[r2SCAN meta-GGA] unpassivated a-HfO₂, recoil ejection of Hf from the surface, primary knock-on atom Hf, 1.85 Å deeper than the outermost atom, 5 Hf–O bonds to the slab, directed along the normal toward vacuum, 1.19 nm² cell, 0 K (remark: not checked against measurements; a learned potential made the glass): unrelaxed removal energy of neutral Hf (all atoms fixed) = 23.36 eV